| Crystal | Symmetry | Case | Theory | Remark | Result |
|---|---|---|---|---|---|
| La3RuGa2Zn3 | P-62m | - | PBEsol | without LO-TO splitting | highest-frequency Γ mode without LO–TO splitting 171 cm-1 |
| ReRu3 | P6_3/mmc | - | r²SCAN | - | single-crystal elastic constant C44 212.1 GPa; Voigt-Reuss-Hill Poisson ratio ν_VRH 0.246; longitudinal wave velocity of the polycrystalline aggregate 6.612 km/s; polycrystalline shear wave velocity 3.837 km/s; Debye temperature from elastic constants 529.1 K |
| ordered In0.25Ga0.25Al0.5P0.5Sb0.25As0.25 | Cm | - | PBE0 | - | calculated bandgap 1.26 eV |
| SnSiO4 | Pmma | - | PBEsol | - | energy relative to the F-43m ordering 29.10 meV atom⁻¹ |
| hcp tantalum | P6_3/mmc | - | MACE-MPA-0 (machine-learned potential) | - | ΔE (vs. Pm-3n phase) 275.4 meV atom⁻¹ |
| ordered Ga0.6Al0.4P0.8Sb0.2 | R3m | - | LAK | - | directional harmonic mean hole mass ⟨1/mh*⟩⁻¹ 0.225 m_e; median optical transition energy E_med 4.897 eV |
| InBiSb2S3Te3 | Cm | Cm order with 100% unlike pairs | vdW-DF3-opt1 | doubtful: it includes the strain energy of another functional's geometry | energy relative to the Pm ordering -5.014 meV atom⁻¹ |
| CuCr2Te4 | Fd-3m | spins parallel | HSE06 | - | calculated bandgap 0.00 eV |
| Ni6IrCo | P4/mmm | - | r²SCAN | - | formation energy from the elements 0.02 eV/atom |
| Au2InSn | P4/mmm | - | HSE12s | - | calculated bandgap 0.00 eV |
| Ga4BPAs4 | Imm2 | - | WC | - | calculated bandgap 0.21 eV |
| ZrW2NbC4 | C2/m | +2.4% biaxial strain in the (001) plane | r²SCAN | - | electronic DOS in a window of about ±0.2 eV centered on the Fermi energy 0.283 states/eV per atom; mean in-plane stress σ∥ (positive = tensile) 15.19 GPa |